Computed values

compound; case; theory; remark; electron binding energy of occupied level 4, numbered downward from the highest with degenerate levels taken together [eV]
gaseous HNSi; name: iminosilylene; G0W0@ωB97X-D3(BJ)//ωB97X-D3(BJ); not checked against measurements; 25.4